When the etch step (*Si)2(*SiF)SiF + HF(g) → (*Si)2SiF2 + *SiHF (HF breaking the Si-Si dimer bond) on Si(100)-(2×1), with one F on each dimer atom (1.18 nm² cell) is calculated with transition-state theory on ωB97M-V//r2SCAN+rVV10 with a CCSD(T) cluster correction (remark: r2SCAN+rVV10 missed its lab check on barriers), the log10 of the rate constant of crossing the barrier in s⁻¹ (from the adsorbed state, 25 °C) is -17.0, the log10 of the rate constant of crossing the barrier in s⁻¹ (from the adsorbed state, 250 °C) is -4.4 and the log10 of the rate constant of crossing the barrier in s⁻¹ (from the adsorbed state, 600 °C) is 2.4.
We ran transition-state theory on RPBE//r2SCAN+rVV10 on the etch step (*O)SiF3 + HF(g) + NH3(g) → *OH + NH3(g) + SiF4(g) (HF breaking the last Si-O back bond, with NH3 as the proton's relay; once the site has reacted with 2 HF) on α-cristobalite SiO2(101) with 4.9 NH2 per nm² (1.63 nm² cell) (remark: r2SCAN+rVV10 missed its lab check on barriers; the surface is metastable, as it has a lower form; this method's largest rise lies between other states) and found that its log10 of the rate constant of crossing the barrier in s⁻¹ (from an intermediate, 25 °C) is 8.8.
When the reaction Ga-N-H* + Ti(NMe2)4 → Ga-N-Ti(NMe2)3* + HNMe2 (next cycle's ligand exchange; following N-H* + GaMe3 → N-GaMe2* + CH4 and then N-GaMe2* + NH3 → N-GaMe(NH2)* + CH4 and then N-GaMe(NH2)* + NH3 → N-Ga(NH2)2* + CH4; the grafted Ga is bonded to one N and one NH2 of the surface) on β-Si₃N₄(0001) (NH₂: 6.0/nm², NH: 6.0/nm²) (1.50 nm² cell) is calculated with transition-state theory on HSE06-D3(BJ)//r2SCAN+rVV10 (remark: r2SCAN+rVV10 missed its lab check on barriers), the log10 of the rate constant of crossing the barrier in s⁻¹ (from the adsorbed state, 100 °C) is 3.1, the log10 of the rate constant of crossing the barrier in s⁻¹ (from the adsorbed state, 200 °C) is 5.1, the log10 of the rate constant of crossing the barrier in s⁻¹ (from the adsorbed state, 300 °C) is 6.5 and the log10 of the rate constant of crossing the barrier in s⁻¹ (from the adsorbed state, 400 °C) is 7.5.
When the etch step (*Ge)2(*GeH)GeF + HCl(g) → (*Ge)2GeClF + *GeH2 (HCl breaking the Ge-Ge dimer bond) on Ge(100)-(2×1), with one H on each dimer atom (1.28 nm² cell) is calculated with transition-state theory on r2SCAN+rVV10 (remark: this method missed its lab check on barriers), the log10 of the rate constant of crossing the barrier in s⁻¹ (from the adsorbed state, 25 °C) is -10.7, the log10 of the rate constant of crossing the barrier in s⁻¹ (from the adsorbed state, 250 °C) is -0.6 and the log10 of the rate constant of crossing the barrier in s⁻¹ (from the adsorbed state, 600 °C) is 4.8.
When the reaction (O)2AlEt* + H2O → (O)2Al(OH)* + C2H6 (co-reactant's ligand exchange; following O-H* + AlEt3 → O-AlEt2* + C2H6 and then O-H* + O-AlEt2* → (O)2AlEt* + C2H6; the grafted Al is bonded to two O and one OH of the surface) on hydroxylated α-Al2O3(0001), with 15.3 bridging OH per nm² (1.37 nm² cell) is calculated with transition-state theory on RPBE//r2SCAN+rVV10 (remark: r2SCAN+rVV10 missed its lab check on barriers), the log10 of the rate constant of crossing the barrier in s⁻¹ (from the adsorbed state, 300 °C) is 4.1.